Computed values

r²SCAN run on BaAgSF (101) (#129), S termination above AgF, from the bulk band edges finished: electron affinity χ = 3.2 eV
r2SCAN+U run on MgV4O10·4H2O (010) (#2), O termination above O and H, from the bulk band edges finished: VBM depth below vacuum = 6.0 eV